Computed values

DFT-PBEsol predicts that USb₂ (space group P4/nmm, #129) (remark: not the ground state) has a transverse speed of sound in a polycrystal of 1.902 km/s and an elastic Debye temperature of 214.7 K.